| formula | symmetry | case | theory | remark | result |
|---|---|---|---|---|---|
| SnSi7 | P21/m | Ga substituting for Sn, 1 in 8 | DFT-HSE06 | - | N(E) within ~0.4 eV of EF 0.093 states/eV per atom |
| Ti2Pt9Pd | P4/mmm | Cu substituting for Pt (site 3 of 4), 1 in 18 | DFT-r2SCAN | - | N(E) within ~0.4 eV of EF 0.671 states/eV per atom |
| B4NbTi2 | Immm | - | DFT-HSE06 | - | N(E) within ~0.4 eV of EF 0.216 states/eV per atom |
| S7SeTaW3 | Pm | neutral Se on the S site (Se_S) (site 2 of 7), 24-atom cell | TASK | - | N(E) within ~0.4 eV of EF 0.235 states/eV per atom |
| Co2Ga3Sr | Cmcm | - | DFT-PBEsol | - | N(E) within ~0.4 eV of EF 0.729 states/eV per atom |
| Ta5WTiC7 | R3m | - | vdW-DF-cx | - | N(E) within ~0.4 eV of EF 0.333 states/eV per atom |
| MoSe4Ti | - | substitutional As impurity at the Se site (As_Se) (next to 1 Mo and 2 Ti) in a sheet, 6.25% As | v2-sregTM | - | N(E) within ~0.4 eV of EF 0.560 states/eV per atom |
| AgAu12Zn3 | P4/mmm | neutral missing Au atom (V_Au) (site 4 of 5), 32-atom cell | BEEF-vdW | - | N(E) within ~0.4 eV of EF 0.286 states/eV per atom |
| BaIr8P4 | P-1 | - | DFT-PBEsol | - | N(E) within ~0.4 eV of EF 0.415 states/eV per atom |
| GeHf2Sb | R3m | neutral N interstitial defect (N_i), 28-atom cell | DFT-r2SCAN | - | N(E) within ~0.4 eV of EF 0.418 states/eV per atom |
| Mg3Sr4 | Cmmm | substitutional Ag impurity at the Mg site (Ag_Mg), 1 in 12 | HISS | - | N(E) within ~0.4 eV of EF 0.864 states/eV per atom |
| CrPd14Te | P4/mmm | neutral Cr on the Pd site (Cr_Pd) (site 4 of 5), 32-atom cell | DFT-HSE06 | - | N(E) within ~0.4 eV of EF 0.659 states/eV per atom; spin polarization around the Fermi energy 23.56 %; net spin magnetization integrated over the cell 9.762 μB; largest on-site spin moment 3.626 μB |
| As5Ca8S | I-4 | neutral missing As atom (V_As) (site 1 of 2), 28-atom cell | DFT-r2SCAN | - | N(E) within ~0.4 eV of EF 0.101 states/eV per atom |
| AgBaGeMg2 | I4mm | - | DFT-r2SCAN | - | N(E) within ~0.4 eV of EF 0.418 states/eV per atom |
| O5RuW | Amm2 | substitutional S impurity at the O site (S_O) (next to 2 Ru and 1 W), 1 in 20 | DFT-PBEsol | doubtful: the cells may differ in a second way, such as a distortion that only some of them made, so their differences needn't come from the stated change | N(E) within ~0.4 eV of EF 0.249 states/eV per atom |
| Ir2Nb5Zr | P-4m2 | - | MS2 | - | N(E) within ~0.4 eV of EF 0.674 states/eV per atom |
| MgSc3Se8Y3 | R-3m | neutral Sc on the Se site (Sc_Se) (5-fold site), 30-atom cell | BEEF-vdW | - | N(E) within ~0.4 eV of EF 0.505 states/eV per atom |
| Ag2CaF8Zn | C2/m | - | DFT (LDA) | - | N(E) within ~0.4 eV of EF 0.417 states/eV per atom |
| Hf3N4Ti | P4/mmm | substitutional C impurity at the N site (C_N) (next to 2 Hf and 4 Ti), 1 in 16 | PBEsol+U | - | N(E) within ~0.4 eV of EF 0.332 states/eV per atom |
| CMn4 | Pm-3m | - | DFT-r2SCAN | - | N(E) within ~0.4 eV of EF 0.737 states/eV per atom; spin polarization around the Fermi energy -29.49 % |
| TaRhCu4 | F-43m | - | HSEsol | - | N(E) within ~0.4 eV of EF 0.210 states/eV per atom |
| BaZn3Ga4 | P4/mmm | neutral Ba vacancy, 32-atom cell | HISS | - | N(E) within ~0.4 eV of EF 0.335 states/eV per atom |
| HfK2O6Ta | Fm-3m | neutral N interstitial defect (N_i), 40-atom cell | DFT-HSE06 | - | N(E) within ~0.4 eV of EF 0.183 states/eV per atom |
| AsLaORh | P4/nmm | - | DFT-r2SCAN | - | N(E) within ~0.4 eV of EF 0.464 states/eV per atom |
| CNb2 | P-3m1 | substitutional Mn impurity at the Nb site (Mn_Nb), 1 in 18 | DFT-r2SCAN | - | N(E) within ~0.4 eV of EF 0.413 states/eV per atom; spin polarization around the Fermi energy 1.31 %; largest on-site spin moment 3.076 μB |
| Cu6PtZn | P4/mmm | neutral missing Cu atom (V_Cu) (site 1 of 2), 32-atom cell | r2SCAN+SOC | - | N(E) within ~0.4 eV of EF 0.279 states/eV per atom |
| Al3Ti | I4/mmm | substitutional Zn impurity at the Ti site (Zn_Ti) (site 2 of 2), 25% Zn | DFT-r2SCAN | - | N(E) within ~0.4 eV of EF 0.440 states/eV per atom |
| Pd5Si2Y2 | P4/mmm | substitutional As impurity at the Si site (As_Si), 1 in 8 | r2SCAN+SOC | - | N(E) within ~0.4 eV of EF 0.304 states/eV per atom |
| FeNi5P | P4/mmm | substitutional Ru impurity at the Fe site (Ru_Fe), 1 in 4 | DFT-r2SCAN | - | N(E) within ~0.4 eV of EF 0.578 states/eV per atom; spin polarization around the Fermi energy -22.74 %; net spin magnetization integrated over the cell 19.32 μB; largest on-site spin moment 3.402 μB |
| Ag7Au4 | P-6m2 | neutral missing Au atom (V_Au) (11-fold site), 33-atom cell | DFT-r2SCAN | - | N(E) within ~0.4 eV of EF 0.249 states/eV per atom |
| Ge4Rh6Zr | P-6m2 | neutral C interstitial defect (C_i), 33-atom cell | DFT-PBEsol | - | N(E) within ~0.4 eV of EF 0.447 states/eV per atom |
| AgAl12CuPt2Ru2 | I4mm | - | DFT-PBEsol | - | N(E) within ~0.4 eV of EF 0.359 states/eV per atom |